WAg in Cmmm
functional: rVV10
mean atomic volume: 17.2 A^3/atom

Ba2ZrSnO6 in P4/mmm
functional: GGA-PBE
mean atomic volume: 15.2 A^3/atom

GdWFe11 in Imm2
functional: PBE+U
mean atomic volume: 13.1 A^3/atom

Ni5Pd3 in I4/mmm, -0.5% biaxial strain in the (001) plane
functional: MACE-MPA-0 (machine-learned potential)
mean atomic volume: 12.7 A^3/atom

ordered HfS0.5Se1.5 in P3m1, -1.5% (0001) biaxial strain
functional: DFT-LDA
mean atomic volume: 22.1 A^3/atom

TiMoRu2 in P4/mmm
functional: PET-OMat-S (machine-learned potential)
mean atomic volume: 14.7 A^3/atom

ordered Ta0.5Nb0.5N in Pm, uniaxial strain ∥ [100]: -1%
functional: r²SCAN
mean atomic volume: 11.4 A^3/atom

ordered Sn0.5Si1.5GeC in Cm, -0.5% (001) biaxial strain
functional: r²SCAN
mean atomic volume: 16.4 A^3/atom